BaPd2Zn in Pmmn by r2SCAN+SOC (remark: doubtful) → density of states within about 0.2 eV of the Fermi level 0.388 states/eV per atom
Zr5Rh4Co in P4/mmm by r²SCAN → density of states within about 0.2 eV of the Fermi level 0.898 states/eV per atom
Y2Hf3N4 in P-3m1, keeping the Sc2Hf3N4 lattice by HSE (remark: doubtful) → density of states within about 0.2 eV of the Fermi level 0.223 states/eV per atom
Nb6AgPd3 in Amm2 by MS0 → density of states within about 0.2 eV of the Fermi level 0.782 states/eV per atom
LaY2RhPd2In3 in Amm2 by mBEEF → density of states within about 0.2 eV of the Fermi level 0.691 states/eV per atom
Co2PdAl4 in Imm2 by OFR2 → density of states within about 0.2 eV of the Fermi level 0.505 states/eV per atom
Mn4FePtNi4 in P4mm, biaxial ε_∥ = +0.8%, (001) plane by HSE → density of states within about 0.2 eV of the Fermi level 0.182 states/eV per atom, spin polarisation near the Fermi level 28.56 %, largest spin moment on one atom 4.080 μB, energy relative to the unstrained cell 0.795 meV/atom, mean in-plane stress, positive in tension 1.217 GPa
RuCo2PdNi4 in Pmmm by GGA-PBEsol → density of states within about 0.2 eV of the Fermi level 1.640 states/eV per atom, spin polarisation near the Fermi level -32.45 %, largest spin moment on one atom 1.445 μB, magnetocrystalline anisotropy (positive for an easy axis) -0.025 meV/atom, magnetocrystalline anisotropy per volume (positive for an easy axis) -0.353 MJ/m³, orbital moment of the most magnetic element 0.079 μB